First-principles data

| Formula | Case | Method | Remark | Molecular adsorption energy (negative if bound) [eV] |
|---|---|---|---|---|
| amorphous Si3N4 surface with 4.3 NH2 nm⁻² and 4.3 NH nm⁻² | p-toluidine adsorbed, surface cell area 1.16 nm² | HSE06-D3(BJ)//r²SCAN+rVV10 | not checked against measurements; one patch of a glass that a learned potential made; the slab has a lower form | -1.00 |
| methylated amorphous SiO2 (a model of SiOCH), with 2.8 Si-CH3 and 1.4 OH per nm² | pentakis(dimethylamido)tantalum adsorbed on a full inhibitor layer of acetic acid (bound by AcOH + OH* → C2H3O2* + H2O; 0.7 per nm²), 1.45 nm² cell | r²SCAN+rVV10 | not checked against measurements; one patch of a glass that a learned potential made; the slab may have a lower form | -0.64 |
| bare Mo(110) | bis(ethylbenzene)molybdenum adsorbed on a full inhibitor layer of acetic acid (bound by AcOH → C2H3O* + O* + ½ H2; 3.9 per nm²), 1.54 nm² cell | r²SCAN+rVV10 | not checked against measurements | -1.27 |
| bare W(110) | MoCl5 adsorbed on a full inhibitor layer of trimethoxy(phenyl)silane (bound by SiPh(OMe)3 → SiC9H13O3* + ½ H2; 1.3 per nm²), 1.48 nm² cell | r²SCAN+rVV10 | not checked against measurements | -3.80 |
| AlN(0001), with NH2 on three in four of the top Al atoms and NH3 on the rest | MoO2Br2 adsorbed, 1.00 nm² cell | rev-vdW-DF2//r²SCAN+rVV10 | not checked against measurements; includes a surface proton's move; the polar slab has an unscreened field | -0.59 |
| clean copper (111) surface | (cyclopentadienyl)tris(dimethylamido)hafnium adsorbed on a full inhibitor layer of pyrrole (bound by pyrrole → C4H4N* + ½ H2; 4.0 per nm²), surface cell area 1.48 nm² | r²SCAN+rVV10 | not checked against measurements | -0.92 |
| clean TiN(100) | WOCl4 adsorbed, surface cell area 1.16 nm² | rev-vdW-DF2//r²SCAN+rVV10 | not checked against measurements | -4.44 |
| clean ruthenium (0001) surface | bis(cyclopentadienyl)ruthenium adsorbed on a full inhibitor layer of acetic acid (bound by AcOH → C2H3O2* + ½ H2; 7.6 per nm²), less one molecule per cell,, surface cell area 1.57 nm² | optB88-vdW//r²SCAN+rVV10 | not checked against measurements | -0.60 |
| amorphous HfO2 with 6.7×10¹⁴ OH/cm² | tetrakis(dimethylamido)hafnium adsorbed on a full inhibitor layer of trimethoxy(phenyl)silane (bound by SiPh(OMe)3 + H* → SiC8H11O2* + CH4O; 2.5 per nm²), surface cell area 1.19 nm² | HSE06-D3(BJ)//r²SCAN+rVV10 | not checked against measurements; one patch of a glass that a learned potential made | -0.88 |
| Si0.5Ge0.5(100)-(2×1), with one H on each dimer atom | SiH2Cl2 adsorbed, 1.22 nm² cell | r²SCAN+rVV10 | not checked against measurements; one random arrangement of the alloy | -0.30 |
| amorphous Al2O3 with 7.2×10¹⁴ OH/cm² | H2 adsorbed on a full inhibitor layer of (diethylamino)trimethylsilane (bound by SiMe3(NEt2) + H* → SiC3H9* + C4H11N; 2.7 per nm²), surface cell area 1.11 nm² | ωB97M-V//r²SCAN+rVV10 | r2SCAN+rVV10 missed its lab check on layers' densities and losses; one patch of a glass that a learned potential made; the slab has a lower form | -0.07 |
| bare C54-TiSi2(001) | bis(acetylacetonato)dicarbonylruthenium adsorbed, 1.57 nm² cell | r²SCAN+rVV10 | not checked against measurements; a lower, reacted state exists; includes a rearrangement of the surface; the adsorbed molecule has a nearly broken bond; the slab has a lower form | -4.53 |